[DFT (LDA)] InZnZr2 (1 0 0) surface [I4/mmm], film 10.8 angstroms in thickness (remark: doubtful: it includes the strain energy of another functional's geometry): E_surf = 1.70 J m⁻²
[DFT-r2SCAN] AsSc4Te3 (1 0 0) surface [I4/mmm], film 11.4 angstroms in thickness: E_surf = 0.39 J m⁻²
[DFT-r2SCAN] Co4InS8 (0 0 1) surface [F-43m], film 14.4 angstroms in thickness (remark: doubtful: it includes the strain energy of another functional's geometry): E_surf = 0.30 J m⁻²
[r²SCAN+SOC] CdS2Sn (11-20) surface [P63mc], film 4.0 angstroms in thickness (remark: doubtful: it includes the strain energy of another functional's geometry): E_surf = 0.21 J m⁻²
[DFT-HSE06] MnSnTe4Tl2 (1 0 0) surface [I-42m], film 4.2 angstroms in thickness (remark: not the ground state): E_surf = 0.16 J m⁻²
[SevenNet-0 (machine-learned potential)] Co2FeNi2Pt3 (1 1 0) surface [P4mm], film 9.4 angstroms in thickness: E_surf = 1.82 J m⁻²
[DFT-r2SCAN] Al2Au7Mg (1 1 0) surface [I4/mmm], film 6.4 angstroms in thickness: E_surf = 0.99 J m⁻²
[DFT-PBEsol] Co2FeNi (11-20) surface [R3m], film 6.2 angstroms in thickness: E_surf = 2.80 J m⁻²
[SevenNet-0 (machine-learned potential)] AuBa2Cu (11-20) surface [R3m], film 4.5 angstroms in thickness: E_surf = 0.33 J m⁻²
[DFT-PBEsol] Ag2CaS2 (11-20) surface [P-3m1], film 4.1 angstroms in thickness: E_surf = 0.60 J m⁻²
[DFT (LDA)] CrB-type GeSr (0 0 1) surface, film 10.3 angstroms in thickness (remark: doubtful: it includes the strain energy of another functional's geometry): E_surf = 0.79 J m⁻²
[DFT (LDA)] AgCaSr (1 0 0) surface [I4mm], film 5.7 angstroms in thickness: E_surf = 0.97 J m⁻²
[DFT-HSE06] ClCsHORb (0 1 0) surface [Cm], film 8.6 angstroms in thickness: E_surf = 0.19 J m⁻²
[DFT-r2SCAN] PtS2SnTe2 (0 1 0) surface [Imm2], film 7.8 angstroms in thickness: E_surf = 0.36 J m⁻²
[r²SCAN+SOC] HfTi2Si2 [P4/mbm], (101) surface, 10.5 Å film (remark: doubtful: it includes the strain energy of another functional's geometry): E_surf = 2.45 J m⁻²
[DFT-PBEsol] MnSbTi (1 0 0) surface [P4/nmm], film 6.1 angstroms in thickness (remark: doubtful): E_surf = 1.76 J m⁻²
[DFT (LDA)] Co4Cu (0001) surface [R-3m], film 10.1 angstroms in thickness (remark: doubtful: it includes the strain energy of another functional's geometry): E_surf = 2.83 J m⁻²
[r²SCAN+SOC] AgCuHfIn (1 1 0) surface [F-43m], film 13.8 angstroms in thickness (remark: doubtful: it includes the strain energy of another functional's geometry): E_surf = 1.29 J m⁻²
[HISS] Mo2Ta3W (1 0 1) surface [P4/mmm], film 9.1 angstroms in thickness (remark: doubtful: it includes the strain energy of another functional's geometry): E_surf = 3.56 J m⁻²
[MACE-MPA-0 (machine-learned potential)] Au2IrZn5 (1 0 0) surface [I4/mmm], film 6.0 angstroms in thickness (remark: doubtful: the cells may differ in a second way, such as a distortion that only some of them made, so their differences needn't come from the stated change): E_surf = 1.03 J m⁻²
[DFT-PBEsol] CaGePd (0 1 0) surface [P21/c], film 5.7 angstroms in thickness: E_surf = 1.15 J m⁻²
[DFT-PBEsol] Al3Ni2V (1 1 0) surface [P4/mmm], film 5.9 angstroms in thickness (remark: doubtful): E_surf = 1.94 J m⁻²
[DFT (LDA)] TiNi5Cu2 [I4/mmm], (100) surface, 7.2 Å film (remark: doubtful: it includes the strain energy of another functional's geometry): E_surf = 2.94 J m⁻²
[DFT-r2SCAN] Mn3TaTi2 (1 1 0) surface [P4/mmm], film 8.4 angstroms in thickness (remark: doubtful): E_surf = 2.97 J m⁻²